First-principles data

Compound; Case; Functional; Directionally averaged κL at 600 K from the r2SCAN phonon BTE with one element's mass altered [W m-1 K-1]; Lattice thermal conductivity along the most conductive direction at 600 K (BTE, r2SCAN, atomic mass of one element changed) [W m-1 K-1]; κ_lat along the lowest-conductivity axis (T = 600 K, BTE, r²SCAN, mass of one atomic species changed) [W m-1 K-1]; Lattice thermal conductivity anisotropy κ_max/κ_min at 600 K with one element's mass changed (BTE, r2SCAN); Isotopically pure average lattice thermal conductivity at 600 K (r2SCAN, BTE, one element's mass changed) [W m-1 K-1]; Mean phonon Γ/ω at 600 K (r2SCAN BTE, atomic mass of one species altered) [%]
grossite calcium dialuminate; temperature: 600, mass of: Ca, mass: 10.0; Boltzmann equation in r²SCAN, with Ca's mass set to 10; 6.35; 8.15; 5.17; 1.58; 6.35; 2.34